When CdZn7Se8 [F-43m] is calculated with HSE06, the density is 5.23 g cm⁻³ and the decomposition energy ΔE_d (compound minus competing phases) is 11 meV per atom. We ran r²SCAN on Li15Ni2Co15C64O64 [No. 160] and found that its density is 1.76 g cm⁻³, its decomposition energy ΔE_d (compound minus competing phases) is 357 meV per atom and its E_coh per atom is 5.65 eV/atom. When PtSi23O48 [No. 65] is calculated with r2SCAN0, the density is 4.79 g cm⁻³ and the decomposition energy ΔE_d (compound minus competing phases) is 145 meV per atom. When AcPd2Pb [Pmma] is calculated with r²SCAN, the density is 10.96 g cm⁻³, the decomposition energy ΔE_d (compound minus competing phases) is -56 meV per atom, the E_coh per atom is 4.40 eV/atom and the DOS at the Fermi level is 0.39 per eV per atom. We ran r²SCAN on ScSn2 [P6222] and found that its density is 6.66 g cm⁻³, its decomposition energy ΔE_d (compound minus competing phases) is 74 meV per atom, its E_coh per atom is 3.92 eV/atom and its DOS at the Fermi level is 0.63 per eV per atom. We ran r²SCAN on Pt5Hg4Bi4 [No. 166] and found that its density is 14.32 g cm⁻³, its decomposition energy ΔE_d (compound minus competing phases) is 82 meV per atom, its E_coh per atom is 3.18 eV/atom and its DOS at the Fermi level is 0.44 per eV per atom. When NaNi2Al2Ge2SbO12 [P-1] is calculated with r2SCAN+U, the density is 4.49 g cm⁻³ and the decomposition energy ΔE_d (compound minus competing phases) is 33 meV per atom. When Hf2ZrPbB5 [Cmcm] is calculated with r²SCAN, the density is 10.13 g cm⁻³, the decomposition energy ΔE_d (compound minus competing phases) is 64 meV per atom, the E_coh per atom is 6.67 eV/atom and the DOS at the Fermi level is 0.23 per eV per atom. When Co2Th3N5 [No. 71] is calculated with r2SCAN+rVV10, the density is 10.97 g cm⁻³, the decomposition energy ΔE_d (compound minus competing phases) is 0 meV per atom, the E_coh per atom is 6.66 eV/atom and the DOS at the Fermi level is 0.29 per eV per atom. When Ba5Ta2O10 [No. 5] is calculated with r²SCAN, the density is 7.20 g cm⁻³ and the E_coh per atom is 6.37 eV/atom. We ran r²SCAN on WPd2Ag [P63/mmc] and found that its density is 13.39 g cm⁻³, its decomposition energy ΔE_d (compound minus competing phases) is 89 meV per atom, its E_coh per atom is 4.74 eV/atom and its DOS at the Fermi level is 0.79 per eV per atom. We ran r2SCAN+rVV10 on NaAcTeSe [No. 160] and found that its density is 5.73 g cm⁻³, its decomposition energy ΔE_d (compound minus competing phases) is 17 meV per atom and its E_coh per atom is 4.36 eV/atom. When Ce2Rh2O7 [Fd-3m] is calculated with r²SCAN, the density is 7.36 g cm⁻³, the decomposition energy ΔE_d (compound minus competing phases) is 75 meV per atom and the E_coh per atom is 5.88 eV/atom. When Sc4V2O11 [No. 2] is calculated with r2SCAN+U, the density is 3.53 g cm⁻³ and the decomposition energy ΔE_d (compound minus competing phases) is 28 meV per atom. When Cr2O5 [No. 62] is calculated with r2SCAN+U, the density is 3.47 g cm⁻³, the decomposition energy ΔE_d (compound minus competing phases) is 62 meV per atom and the DOS at the Fermi level is 0.07 per eV per atom. We ran r2SCAN+U+rVV10 on Cu16Al16Si4O41 [No. 8] and found that its density is 4.55 g cm⁻³, its decomposition energy ΔE_d (compound minus competing phases) is 51 meV per atom and its DOS at the Fermi level is 0.10 per eV per atom.